Compound; Symmetry; System; Method; Remark; Result
niobium trialuminide; I4/mmm, no. 139; H_i, Al3Ti-type structure; RPBE + defect scattering theory; "not checked against measurements; only the initial slope, as a whole at.% may add far less; may not be converged with the cell's size"; direction-averaged residual resistivity per atomic percent in the dilute limit 10.2 μΩ cm per at.%
N on O's site in amorphous Ga-Zn oxide (Ga:Zn = 1:1); -; charge 0, with N bonded to Ga at 1.84 Å, Ga at 1.88 Å, Zn at 1.93 Å; r2SCAN; a learned potential made the glass; AIM charge q(N) of that atom -1.17 e
zinc blende AlN with Sc on 41.7% of the cation sites; -; stress-free, one quasi-random Al28Sc20N48 cell; LDA; -; lattice constant a 4.534 Å
monoclinic zirconia; -; Cl_O, charge 0, spin 1/2, on the O site with 3 Zr at a mean 2.09 Å, about C1 symmetry, nucleus: O with 4 Zr at 2.15 to 2.28 Å, 3.77 Å from the atom with the most spin; r2SCAN on HSE06 geometries; in a test radical the isotropic part was over 25% off the all-electron value; "Fermi contact hyperfine coupling a_iso of ¹⁷O -2.44 MHz; anisotropic ¹⁷O hyperfine coupling constant b (A∥ = a + 2b) -2.42 MHz"